DFT results

- orthorhombic NbV2C [Cmcm]: PET-OMat-S (machine-learned potential) formation enthalpy -0.36 eV per atom
- rhombohedral NbAgCoNi3 [R3m]: DFT-r2SCAN formation enthalpy -0.03 eV per atom
- orthorhombic Ti2TaCu3 [Pmmm]: DFT-HSE06 (remark: doubtful: it relaxed to a cell whose proportions differ from the given one's by over 8%) formation enthalpy 0.11 eV per atom
- NaBaAgVSe4 [I-4]: DFT-PBEsol formation enthalpy -0.92 eV per atom